PBEsol run on CdSc2SnO6 (R3), at the lattice parameters of MgSc2SnO6 finished: effective mass of electrons = 0.42 m_e
mBEEF run on Ir2GeSi (P4/nmm) finished: V/N = 14.0 Å^3/atom